Calculated properties

We ran SevenNet-l3i5 (machine-learned potential) on SrPtZn [Pnma] and found that its E_f is -0.7 eV/atom. When a (11-20) slab of MgLa2HfO6 [R-3] (11.4 Å film) is calculated with HISS, the VBM depth below vacuum is 7.3 eV. We ran r²SCAN+SOC on Sc-site La (8-fold site) in Sc4IrPt2Zn [R-3m] (1 in 16) and found that its DOS near E_F (about ±0.4 eV) is 0.516 states/eV per atom. When neutral antisite Fe on the Pd sublattice (next to 12 Pd) in FePd7 [Fm-3m] (32-atom cell, Fe-rich) is calculated with HSE06 (remark: doubtful: it includes the strain energy of another functional's geometry), the energy of formation is -1.8 eV.